First-principles data

La2RhAs (R-3m, No. 166) | r2SCAN+rVV10 | density 6.90 g/cm³ | energy above competing phases 181 meV/atom | cohesive energy 5.46 eV/atom | states at Fermi level 0.04 per eV per atom
Rb3(SeO4)F (P-43m, No. 215) | DFT-r2SCAN | density 3.64 g/cm³ | energy above competing phases 22 meV/atom | cohesive energy 3.71 eV/atom